{"formula": "InGaZnO4 quenched into the amorphous state at 3 K ps⁻¹", "case": "O atom (bonded to 2 In and 1 Zn at 1.95 to 2.10 Å), sample 8, generated by quenching, no defect introduced", "xc": "HSE06 on r2SCAN geometries", "remark": "such values missed their lab check; a learned potential made the glass; the sign means little, as η is near 1", "¹⁷O quadrupole coupling C_Q (eQV_zz/h) [MHz]": 3.22}